- Ni7Mn [R-3m]: DFT (r2SCAN) (remark: doubtful) shear modulus (Hill average) 96.13 GPa, Young's modulus (Hill average) 248.2 GPa, elastic constant C11 351.5 GPa, elastic constant C12 134.8 GPa, elastic constant C13 107.2 GPa, elastic constant C33 381.0 GPa